First-principles data

crystal  space group  method  heat of formation [eV/atom]
hafnium zirconium nitride HfZr2N  Immm  PET-MAD-S 1.6 (machine-learned potential)  -1.00